reaction RuCp2* → Ru(Cp)* + (Cp)* on Ru(0001) precovered with 3.8 CO per nm², surface cell area 1.59 nm²
functional: optB88-vdW//rev-vdW-DF2
remark: the same calculation in rev-vdW-DF2 missed its lab check on clean surfaces' barriers; the saddle is mainly another motion than the bond's breaking
activation barrier from the adsorbed reactant: 1.35 eV

reaction Hf(CpH)* → Hf* + CpH* on Hf/N-terminated HfN(100)
functional: RPBE//rev-vdW-DF2
remark: DFT didn't follow the whole path
activation barrier from the adsorbed reactant: 2.66 eV

the reaction Ir(hfac)(CO)2* → Ir(CF3C(O)CC(CF3)O)(CO)2* + H* on Ir(111) precovered with 7.4 Si per nm², 1.61 nm² cell, hfac: hexafluoroacetylacetonate
functional: r2SCAN+rVV10//rev-vdW-DF2
remark: the same calculation in rev-vdW-DF2 missed its lab check on clean surfaces' barriers; the surface itself rearranges
activation barrier from the adsorbed reactant: 2.12 eV
energy of the transition state relative to the gas-phase reactant: -2.26 eV
energy of the transition state less that on the clean surface, both relative to the gas: 0.31 eV

dissociation step RuCl2(CO)3(a) → RuCl2(CO)2(a) + CO(a) on the Al-terminated RuAl(100) slab with extra Al preadsorbed at an areal density of 14.9 nm⁻², cell cross-section 1.07 nm^2
functional: r2SCAN+rVV10//rev-vdW-DF2
remark: the same calculation in rev-vdW-DF2 missed its lab check on clean surfaces' barriers; it may split as it lands; the layer is metastable; only an estimate, as no saddle converged; further bonds break past the saddle
activation barrier from the adsorbed reactant: 1.02 eV

the reaction Al(CH3)2(Cp)* → Al(CH3)2* + (Cp)* on Al/Ir-terminated IrAl(110)
functional: r2SCAN+rVV10//rev-vdW-DF2
remark: the same calculation in rev-vdW-DF2 missed its lab check; an adsorbate's ring lies on the surface, and has nearly left its metal
activation barrier from the adsorbed reactant: 0.69 eV

ZrCl$_{2}$(ads) → ZrCl(ads) + Cl(ads) on Al-terminated D023-ZrAl$_{3}$(110)
functional: rev-vdW-DF2
remark: this method missed its lab check
activation barrier from the adsorbed reactant: 0.70 eV

SiH$_{2}$Cl$_{2}$(ads) → SiH$_{2}$Cl(ads) + Cl(ads) on Mo$_{3}$Si(110) (Si termination, Si precoverage 8.9 nm⁻²), surface cell area 1.35 nm²
functional: r2SCAN+rVV10//rev-vdW-DF2
remark: the same calculation in rev-vdW-DF2 missed its lab check on clean surfaces' barriers
activation barrier from the adsorbed reactant: 0.68 eV
reverse activation barrier from the separately adsorbed products: 1.69 eV
energy of the transition state relative to the gas-phase reactant: 0.24 eV

splitting of an adsorbed H$_{2}$ molecule into 2 H adatoms on I-precovered Mo(110), I coverage 6.2 nm⁻², surface cell area 1.12 nm²
functional: RPBE//rev-vdW-DF2
remark: the reactant is unbound in this method, so this means little
activation barrier from the adsorbed reactant: 0.08 eV

Ta(CH$_{3}$)* + CH$_{2}$* formation from Ta(CH$_{2}$)(CH$_{3}$)* on the (10$\bar{1}$1) plane of ε-TaN with a terminating N layer
functional: r2SCAN+rVV10//rev-vdW-DF2
remark: the same calculation in rev-vdW-DF2 missed its lab check
activation barrier from the adsorbed reactant: 0.65 eV

decomposition of surface-bound SiH$_{3}$Cl to surface-bound SiH$_{2}$Cl and H on Si-terminated MnP-type RhSi(011) (b < a < c) bearing a F precoverage of 10.1 per nm², surface cell area 1.58 nm²
functional: optB88-vdW//rev-vdW-DF2
remark: the same calculation in rev-vdW-DF2 missed its lab check on clean surfaces' barriers; the surface itself rearranges; the layer rearranges into a lower form than its reference; an adsorbed state may be short-lived; the layer has a lower arrangement that the search missed; the saddle has no imaginary mode on a rigid slab; counts from the reactant's rearranged layer; may include a further rebuilding of the surface; the saddle is mainly another motion than the bond's breaking
activation barrier from the adsorbed reactant: 0.10 eV

reaction Co(iPr-dad)2* → Co(iPr-dad)* + iPr-dad* on Si-terminated CoSi2(111) precovered with 16.1 Si per nm², 1.49 nm² cell, iPr-dad: 1,4-diisopropyl-1,4-diazabutadiene
functional: RPBE//rev-vdW-DF2
remark: the surface itself rearranges; only an estimate, as no saddle converged; the reactant is unbound in this method, so this means little
activation barrier from the adsorbed reactant: 2.00 eV

reaction Al(hfac)(CH3)2* → Al(hfac)(CH3)* + CH3* on Rh(111), hfac: hexafluoroacetylacetonate
functional: optB88-vdW//rev-vdW-DF2
remark: the same calculation in rev-vdW-DF2 missed its lab check; a bond is so stretched that an adsorbate may be little more than its pieces
activation barrier from the adsorbed reactant: 0.10 eV